Calculated properties

Compound; Space group; System; Theory; Remark; Result
Au5Zn4Ge; P4/mmm; -; PBEsol; -; lowest optical-branch frequency at the BZ center (negative for an imaginary mode) 31.70 cm⁻¹
AuCu4Si; C2/m; neutral Cu antisite on the Au site, 24-atom cell, chemical potentials of the pure elements; PBEsol; -; formation energy 0.34 eV
CsFeI4; P1; -; r2SCAN; -; "total spin magnetic moment of the cell 20 μB; largest on-site spin moment 3.687 μB"
Ba2SnBiO6; Fm-3m; As incorporated on the Sn sublattice, on 1 of 4 sublattice sites; r2SCAN+SOC; -; average DOS within approximately ±0.4 eV of the Fermi level 0.069 states/eV per atom
BaCaAuO2Cl; P2/m; -; TM; -; "m_h* (harmonic average over directions) 2.806 m_e; E_mix (ref. Ba2AuO2Cl and Ca2AuO2Cl, both R-3m) 31.87 meV/atom"
Y4PdAg2Ga; R-3m; -; PET-OMAD-S (machine-learned potential); without LO-TO splitting; highest-frequency Γ mode without LO–TO splitting 161 cm⁻¹
BaPdO3; P63mc; -; r2SCAN+rVV10; doubtful; m_h* (harmonic average over directions) 3.132 m_e
MgTe; P42/mnm; neutral Te vacancy, 32-atom cell, Mg-rich; PET-OMat-S (machine-learned potential); -; formation energy 1.84 eV
6R-TaSe2; -; -; rev-vdW-DF2; -; average DOS within approximately ±0.4 eV of the Fermi level 0.555 states/eV per atom
HfFe2Ge; Fm-3m; neutral Hf vacancy, supercell of 32 atoms; LDA; doubtful: the moment doesn't fit the electron count, so bands are partly filled on this k-mesh; "total spin magnetic moment of the cell 8.767 μB; largest on-site spin moment 1.234 μB"
Sr2PdO4; Pbam; (010) face, t_film = 9.8 Å; MACE-MPA-0+D3(BJ) (machine-learned potential); -; surface energy 1.70 J/m2
Ti5PdSb2; I4/mcm; -; PBEsol; -; bulk elastic modulus 136 GPa
SrPdZnGa2; I-4m2; neutral Zn antisite on the Pd site, supercell of 25 atoms; HISS; -; average DOS within approximately ±0.4 eV of the Fermi level 0.361 states/eV per atom
GaAl2PSb2; Cm; neutral Sb vacancy, 30-atom cell, chemical potentials of the pure elements; PBEsol; doubtful; formation energy 2.82 eV
CoC4N2H8O4; C2/m; sheet, 2L; r2SCAN+D3(BJ); -; magnetic moment per atom 0.16 μB/atom
Fr2NaLi3P2; Pm; -; PBEsol; -; "Hill-averaged shear modulus G_H 9.69 GPa; Young's modulus (Voigt–Reuss–Hill average) 24.66 GPa; largest normal-mode wavenumber at the simulation cell's Brillouin-zone center 431.9 cm⁻¹; E_mix (ref. FrNa2P and FrLi2P, both Pmmn) 28.86 meV/atom; Poisson's ratio (Voigt–Reuss–Hill average) 0.272; longitudinal sound velocity v_l (polycrystalline) 2.685 km s⁻¹"
rock-salt AgBr; Fm-3m; neutral Cu interstitial, 32-atom cell, Br-rich; AM05; doubtful; formation energy 1.59 eV
La14InAl; P4/mmm; neutral Al interstitial, 32-atom cell; HSE06; -; average DOS within approximately ±0.4 eV of the Fermi level 1.045 states/eV per atom
Hf2Ga2Al; Fdd2; -; PET-OMAD-S (machine-learned potential); -; "Hill-averaged shear modulus G_H 63.27 GPa; Young's modulus (Voigt–Reuss–Hill average) 159.8 GPa; Poisson's ratio (Voigt–Reuss–Hill average) 0.263; longitudinal sound velocity v_l (polycrystalline) 4.417 km s⁻¹; S-wave velocity of the polycrystalline material 2.506 km s⁻¹; θ_D^el 321.0 K"
TiW3; Fm-3m; (110) face, t_film = 8.9 Å; EAM (force field); -; surface energy 2.17 J/m2
Pb5Sn2Se2Te5; Cm; Li substituting for Pb (site 2 of 5), 1 in 15; optB88-vdW; doubtful: it includes the strain energy of another functional's geometry; energy of substitution -0.30 eV
WMoSSe3; -; sheet; r2SCAN-L; doubtful; E_vac − E_CBM 3.94 eV
AuAsTe; Cm; (010) face, t_film = 10.0 Å; PBEsol; -; "nearest-neighbor distance averaged over all atoms 2.580 angstrom; z_max − z_min of the slab's atomic positions 8.698 angstrom; shortest interatomic distance 2.508 angstrom"
PtNi3GeSi3; R3; Co incorporated on the Pt sublattice, on 1 of 4 sublattice sites; OFR2; -; average DOS within approximately ±0.4 eV of the Fermi level 0.387 states/eV per atom